Calculated properties

Zr2Ti6N7 [Fm-3m] / DFT-r2SCAN / computed band gap: 0.0 eV
Ba2ThSb2O [Immm] / DFT-HSE06 / computed band gap: 0.0 eV
SiS<sub>2</sub> [I4<sub>1</sub>/acd, No. 142] / DFT-HSE06 / computed band gap: 3.6 eV
Ta<sub>13</sub>W<sub>6</sub>Pb [I4/mmm, No. 139] / r2SCAN+rVV10 / computed band gap: 0.0 eV